First-principles data

HSE06@PBE predicts that the (100) ordered InSe0.5S0.5 surface (No. 31) (6.1 Å film) has a calculated lowest direct band-gap energy E_dir of 1.366 eV.
DFT (PBEsol) gives the (110) Fe3MnNiPt surface (No. 99) (7.2 Å film) (remark: doubtful) a ⟨d_NN⟩ of 2.442 Å, a z_max − z_min of the slab's atomic positions of 5.714 Å and a shortest interatomic distance d_min of 2.364 Å.
PET-OMAD-S (machine-learned potential) predicts that the (010) surface of HfZr2MoC4 (Cm) (6.5 Å film) has a specific surface energy of 3.08 J m⁻².
DFT (PBEsol) gives Mg6SeTe5 (P-3m1) a calculated lowest direct band-gap energy E_dir of 1.073 eV.
DFT (PBEsol) predicts that the (001) rutile molybdenum dioxide surface (No. 136) (4.8 Å film) has a specific surface energy of 1.61 J m⁻².
PET-OMat-S+D3(BJ) (machine-learned potential) predicts that ordered In0.5Ga0.5Se0.5Te0.5 (No. 6) has a Voigt–Reuss–Hill shear modulus of 14.44 GPa, a Young's modulus (Voigt–Reuss–Hill average) of 36.95 GPa and a Voigt-Reuss-Hill Poisson ratio ν_VRH of 0.280.
PBEsol+D3 gives ordered Mg0.75Zn0.25O (No. 38) (remark: doubtful: it includes the strain energy of another functional's geometry) a ΔE_mix vs. P42/mnm ZnO and P42/mnm MgO of -4.147 meV per atom.
DFT (PBEsol) gives CoAg (P-6m2) a lattice parameter a of 2.665 Å, a unit-cell edge length c of 4.481 Å, a D_calc of 10.05 g/cm^3, a ⟨d_NN⟩ of 2.665 Å and a shortest interatomic distance d_min of 2.665 Å.
EAM (force field) predicts that Fe4Co (I4/mmm) has a cell volume per atom of 11.6 Å^3/atom.
DFT (PBEsol) gives the (0001) 4H-germanium surface (No. 194) (20.0 Å film, hydrogen-capped) an ionization potential of 4.23 eV.
SevenNet-0 (machine-learned potential) predicts that AlGa2In3Sb6 (No. 6) has an E_form of -0.13 eV per atom.
PET-OMAD-S (machine-learned potential) gives CsRbAgBiBr6 (P4mm) a largest normal-mode wavenumber at the simulation cell's Brillouin-zone center of 151.1 cm⁻¹.